First-principles data

r²SCAN predicts that the point defect V_Al^{0} in Zr3IrRhNiAl3 (P3, No. 143) (27-atom cell) has an average outward relaxation of the first-neighbor shell around the defect of -0.015 Å and a maximum displacement of a host atom from its unrelaxed position of 0.208 Å.
HSE predicts that a neutral Al vacancy (site 1 of 2) in HgAl2SeTe3 (P1) (35-atom cell) has an average outward relaxation of the first-neighbor shell around the defect of -0.475 Å and a maximum displacement of a host atom from its unrelaxed position of 0.893 Å.
HSE predicts that the point defect V_Ga^{0} in Li2TlGaSe4 (I-4, No. 82) (64-atom cell) has an average outward relaxation of the first-neighbor shell around the defect of -0.570 Å and a maximum displacement of a host atom from its unrelaxed position of 2.687 Å.
GGA-PBEsol gives the point defect V_Ge^{0} in LaCoGe (P4/nmm, No. 129) (24-atom cell) an average outward relaxation of the first-neighbor shell around the defect of 0.059 Å and a maximum displacement of a host atom from its unrelaxed position of 0.107 Å.
r²SCAN gives a neutral In vacancy (site 1 of 7) in In7N2P2Sb3 (R3m) (42-atom cell) an average outward relaxation of the first-neighbor shell around the defect of -0.487 Å and a maximum displacement of a host atom from its unrelaxed position of 0.535 Å.
r²SCAN predicts that the point defect V_Pd^{0} in Pd3Te8 (R-3, No. 148) (33-atom cell) has an average outward relaxation of the first-neighbor shell around the defect of 0.028 Å and a maximum displacement of a host atom from its unrelaxed position of 0.066 Å.
r²SCAN gives the point defect V_S^{0} (site 1 of 2) in BaLaMn2S5 (P4/mmm, No. 123) (36-atom cell) (remark: not the ground state) an average outward relaxation of the first-neighbor shell around the defect of 0.290 Å and a maximum displacement of a host atom from its unrelaxed position of 0.290 Å.
GGA-PBEsol gives the point defect V_Cl^{0} in rorisite (CaFCl) (under +1.2% of biaxial strain in the (001) plane, 24-atom cell) an average outward relaxation of the first-neighbor shell around the defect of -0.021 Å and a maximum displacement of a host atom from its unrelaxed position of 0.060 Å.
r²SCAN predicts that the point defect V_S^{0} (site 6 of 8) in CdHg3Zn4S8 (P3m1, No. 156) (48-atom cell) has an average outward relaxation of the first-neighbor shell around the defect of 0.050 Å and a maximum displacement of a host atom from its unrelaxed position of 0.818 Å.
r²SCAN gives the point defect Vac_Bi^{0} in alpha-PbBiVO5 (32-atom cell) an average outward relaxation of the first-neighbor shell around the defect of 0.234 Å and a maximum displacement of a host atom from its unrelaxed position of 0.865 Å.
r²SCAN gives the point defect V_Ge^{0} (site 6 of 11) in Sn4Ge11Si (P3m1, No. 156) (48-atom cell) an average outward relaxation of the first-neighbor shell around the defect of -0.237 Å and a maximum displacement of a host atom from its unrelaxed position of 0.310 Å.
r²SCAN+D3(BJ) predicts that the point defect As_S^{0} (6-fold site) in Bi4As2S3 (P-3m1, No. 164) (36-atom cell) has an average outward relaxation of the first-neighbor shell around the defect of -0.010 Å and a maximum displacement of a host atom from its unrelaxed position of 0.051 Å.
r²SCAN gives a neutral Au vacancy in CrAuF6 (R-3) (32-atom cell) an average outward relaxation of the first-neighbor shell around the defect of 0.095 Å and a maximum displacement of a host atom from its unrelaxed position of 0.144 Å.
r²SCAN gives the point defect V_O^{0} (next to 1 In and 2 Sc) in Sc2IrInO8 (Cmmm, No. 65) (24-atom cell) an average outward relaxation of the first-neighbor shell around the defect of 0.290 Å and a maximum displacement of a host atom from its unrelaxed position of 0.394 Å.
r²SCAN predicts that the point defect V_Pd^{0} (next to 3 In and 9 Pd) in Pd5In (R32, No. 155) (24-atom cell) has an average outward relaxation of the first-neighbor shell around the defect of -0.035 Å and a maximum displacement of a host atom from its unrelaxed position of 0.065 Å.
r²SCAN predicts that the point defect V_As^{0} (site 5 of 6) in In4GaBAs6 (P1, No. 1) (36-atom cell) (remark: doubtful: the result may have an error that comes from the set-up or the analysis) has an average outward relaxation of the first-neighbor shell around the defect of 0.737 Å.
r²SCAN gives the point defect Al_Pt^{0} in Ca2PtAl3 (P63/mmc, No. 194) (36-atom cell) an average outward relaxation of the first-neighbor shell around the defect of 0.085 Å and a maximum displacement of a host atom from its unrelaxed position of 0.085 Å.
r²SCAN gives the point defect V_Sb^{0} (site 2 of 2) in B4PAsSb2 (R3m, No. 160) (32-atom cell) an average outward relaxation of the first-neighbor shell around the defect of 0.213 Å and a maximum displacement of a host atom from its unrelaxed position of 0.234 Å.
GGA-PBEsol gives the point defect V_B^{0} in Ta2Fe6B (Fm-3m, No. 225) (36-atom cell) an average outward relaxation of the first-neighbor shell around the defect of -0.118 Å and a maximum displacement of a host atom from its unrelaxed position of 0.118 Å.
r²SCAN predicts that a neutral Br-on-Sb antisite in Ca3SbBr3 (Pm-3m) (28-atom cell) has an average outward relaxation of the first-neighbor shell around the defect of 0.075 Å and a maximum displacement of a host atom from its unrelaxed position of 0.099 Å.
r²SCAN predicts that the point defect V_Se^{0} (4-fold site) in KCu3Se2 (C2/m, No. 12) (36-atom cell) has an average outward relaxation of the first-neighbor shell around the defect of -0.310 Å and a maximum displacement of a host atom from its unrelaxed position of 0.944 Å.
r²SCAN predicts that a neutral In vacancy (site 1 of 2) in In3GaSb4 (P-4m2) (32-atom cell) has an average outward relaxation of the first-neighbor shell around the defect of -0.342 Å and a maximum displacement of a host atom from its unrelaxed position of 0.342 Å.
r²SCAN predicts that the point defect V_Zr^{0} in Zr4Co7Ge6 (Im-3m, No. 229) (34-atom cell) has an average outward relaxation of the first-neighbor shell around the defect of -0.071 Å and a maximum displacement of a host atom from its unrelaxed position of 0.159 Å.
r²SCAN predicts that the point defect V_Na^{0} (site 2 of 2) in Na2AcBiSe4 (P2/m, No. 10) (32-atom cell) has an average outward relaxation of the first-neighbor shell around the defect of 0.095 Å and a maximum displacement of a host atom from its unrelaxed position of 0.156 Å.
r²SCAN predicts that the point defect V_Sc^{0} (site 2 of 3) in Sc5Ru4Ga (P4/mmm, No. 123) (40-atom cell) has an average outward relaxation of the first-neighbor shell around the defect of -0.051 Å and a maximum displacement of a host atom from its unrelaxed position of 0.362 Å.
r²SCAN predicts that a neutral Ag-on-S antisite (6-fold site) in Ag3GaBi3S8 (R-3m) (30-atom cell) has an average outward relaxation of the first-neighbor shell around the defect of 0.057 Å and a maximum displacement of a host atom from its unrelaxed position of 0.186 Å.
GGA-PBEsol gives the point defect Ge_Pt^{0} (14-fold site) in PtCoGe (P3m1, No. 156) (36-atom cell) (remark: doubtful) an average outward relaxation of the first-neighbor shell around the defect of 0.003 Å and a maximum displacement of a host atom from its unrelaxed position of 0.220 Å.
r²SCAN gives the point defect Vac_P^{0} in MgMnVP2O8F2 (P-1, No. 2) (30-atom cell) an average outward relaxation of the first-neighbor shell around the defect of 0.220 Å and a maximum displacement of a host atom from its unrelaxed position of 0.390 Å.
r²SCAN predicts that the point defect V_Ba^{0} in Ba3MgLa3Se8 (R-3m, No. 166) (30-atom cell) has an average outward relaxation of the first-neighbor shell around the defect of 0.088 Å and a maximum displacement of a host atom from its unrelaxed position of 0.162 Å.
r²SCAN predicts that the point defect Mg_Hf^{0} in Mg3Hf2TaN6 (C2/m, No. 12) (36-atom cell) has an average outward relaxation of the first-neighbor shell around the defect of 0.036 Å and a maximum displacement of a host atom from its unrelaxed position of 0.072 Å.
r²SCAN+D3(BJ) gives the point defect S_W^{0} in Ta2WMoS8 (P3m1, No. 156) (48-atom cell) an average outward relaxation of the first-neighbor shell around the defect of 0.066 Å and a maximum displacement of a host atom from its unrelaxed position of 0.138 Å.
r²SCAN gives a neutral Ta-on-Al antisite in TiTa5Al2C4 (P-3m1) (48-atom cell) (remark: doubtful: the cell, or its vacuum, may be too small for this result) an average outward relaxation of the first-neighbor shell around the defect of 0.022 Å.